Calculated properties

Compound & Space group & Case & Functional & Remark & Result \\
\hline
TiCo2Ge & Fm-3m & on the lattice of TiCo2Si & r2SCAN & - & mean nearest-neighbour (NN) spacing 2.474 Å; mean distance d$_{avg}$ of the 8 nearest atoms from the Ge site 2.474 Å \\
Pb$_{3}$Si$_{4}$ & R$\bar{3}$m & with the lattice vectors of Sn$_{3}$Si$_{4}$ & r2SCAN & - & mean nearest-neighbour (NN) spacing 2.490 Å; mean distance d$_{avg}$ of the 4 nearest atoms from the Pb site 2.620 Å \\
ZrIrSb & F-43m & -3.6% biaxial strain in the (001) plane, other dimensions held & r2SCAN & - & mean nearest-neighbour (NN) spacing 2.676 Å; shortest Sb nearest-neighbour distance 2.676 Å; longest Sb–X distance (X = first-shell neighbor) 2.676 Å \\
HfNbAsP & P$\bar{6}$m2 & with the lattice vectors of HfZrAsP & r2SCAN & - & mean nearest-neighbour (NN) spacing 2.609 Å; mean distance d$_{avg}$ of the 6 nearest atoms from the Nb site 2.656 Å \\
Sc$_{2}$NbZn & P4/mmm & (100) plane strained biaxially by -3.6%, remaining dimensions unchanged & r2SCAN & - & mean nearest-neighbour (NN) spacing 2.857 Å; shortest Sc nearest-neighbour distance 2.810 Å; longest Sc–X distance (X = first-shell neighbor) 3.126 Å \\
PdNiTe$_{4}$ & P2/m & sheared by +2.25% between the [001] and [010] axes & r2SCAN+D3(BJ) & - & mean nearest-neighbour (NN) spacing 2.605 Å; shortest Pd nearest-neighbour distance 2.684 Å; longest Pd–X distance (X = first-shell neighbor) 2.706 Å \\
Sn5S2Se2Te & R3m & +2.4% biaxial strain in the (10-10) plane & r2SCAN & doubtful: the cells may differ in a second way, such as a distortion that only some of them made, so their differences needn't come from the stated change & mean nearest-neighbour (NN) spacing 2.812 Å; shortest Sn nearest-neighbour distance 2.713 Å; longest Sn–X distance (X = first-shell neighbor) 3.434 Å \\
zincblende MgSe & - & (001) plane strained biaxially by +3%, remaining dimensions unchanged & r2SCAN & - & mean nearest-neighbour (NN) spacing 2.627 Å; shortest Se nearest-neighbour distance 2.627 Å; longest Se–X distance (X = first-shell neighbor) 2.627 Å \\
Sc$_{4}$B$_{2}$SbTe & P$\bar{6}$m2 & with the lattice vectors of Sc$_{4}$C$_{2}$SbTe & PBEsol & - & mean nearest-neighbour (NN) spacing 2.508 Å; mean distance d$_{avg}$ of the 6 nearest atoms from the B site 2.380 Å \\
Y$_{3}$AgGa$_{2}$ & P4/mmm & with the lattice vectors of Sc$_{3}$AgGa$_{2}$ & r2SCAN & - & mean nearest-neighbour (NN) spacing 2.901 Å; average first-shell bond length around the Y site 3.071 Å \\
ordered LiCl$_{0.75}$Br$_{0.25}$ & Pm$\bar{3}$m & (001) plane strained biaxially by +2.4%, remaining dimensions unchanged & HSE06 & - & mean nearest-neighbour (NN) spacing 2.608 Å; shortest Li nearest-neighbour distance 2.608 Å; longest Li–X distance (X = first-shell neighbor) 2.670 Å \\
WNi$_{2}$Au & P4/mmm & with the lattice vectors of WNi$_{2}$Cu & r2SCAN & - & mean nearest-neighbour (NN) spacing 2.521 Å; mean distance d$_{avg}$ of the 12 nearest atoms from the Au site 2.596 Å \\
Na$_{2}$TiF$_{6}$ & P$\bar{6}$2m & with the lattice vectors of Na$_{2}$ZrF$_{6}$ & r2SCAN & - & mean nearest-neighbour (NN) spacing 2.091 Å; mean distance d$_{avg}$ of the 9 nearest atoms from the Ti site 2.104 Å \\
MgY$_{2}$Cu & P4mm & with the lattice vectors of MgY$_{2}$Ag & r2SCAN & - & mean nearest-neighbour (NN) spacing 3.078 Å; mean distance d$_{avg}$ of the 13 nearest atoms from the Cu site 3.269 Å \\
Cu3VSe3Te & R3m & on the lattice of Cu3NbSe3Te & r2SCAN & - & mean nearest-neighbour (NN) spacing 2.398 Å; mean distance d$_{avg}$ of the 10 nearest atoms from the V site 2.681 Å \\
ordered Sn$_{0.5}$Ge$_{0.5}$ & P$\bar{3}$m1 & (0001) plane strained biaxially by +1.6%, remaining dimensions unchanged & r2SCAN & - & mean nearest-neighbour (NN) spacing 2.653 Å; shortest Sn nearest-neighbour distance 2.676 Å; longest Sn–X distance (X = first-shell neighbor) 2.772 Å \\